First-principles data

[r²SCAN] Zr₄NiIr (I422, no. 97): volume = 19.2 Å³/atom
[r2SCAN+rVV10] KNaI₂ (R3̄m, no. 166): volume = 37.6 Å³/atom
[r²SCAN] PdTi₃Te₆ (R3̄, no. 148): volume = 25.4 Å³/atom
[r²SCAN] SrAu2(SO4)4 (C2/m): volume = 15.3 Å³/atom